Computed values

Formula, Space group, Case, Functional, Remark, Result
ordered Ga₀.₇₅Al₁.₂₅NP, Pm, "neutral vacancy on the P sublattice (V_P) (site 1 of 4), 32-atom cell", r2SCAN meta-GGA, -, net spin moment of the cell 0.996 μB; largest spin moment on one atom 0.122 μB
Pd₆BiO₈, Fm3̄m, -, r2SCAN meta-GGA, -, density of states within about 0.4 eV of the Fermi level 0.195 states/eV per atom
Y₂RuF₂(100) slab, I4/mmm, 7.0 Å film, DFT (PBEsol), doubtful, work function 3.41 eV
ordered Ga₀.₅Al₀.₅P₀.₅As₀.₅(112̄0) slab, P3m1, 5.9 Å film, DFT (PBEsol), -, calculated smallest direct gap 1.248 eV
Ti₂Ru₃Ni₂Al₃(110) slab, C2/m, 8.0 Å film, DFT (PBEsol), -, work function 4.51 eV
GeTiSe₃, R3̄, "free-standing 2D crystal, 2 layers", r2SCAN meta-GGA, -, electron affinity 5.03 eV
HfZr3Al2C2, P3m1, "neutral Al interstitial, 32-atom cell", r2SCAN-L, -, density of states within about 0.4 eV of the Fermi level 0.324 states/eV per atom
Zr2TaS6, C2/m, "sheet, 1 layer", HSE06+D3(BJ), -, density of states within about 0.2 eV of the Fermi level 0.256 states/eV per atom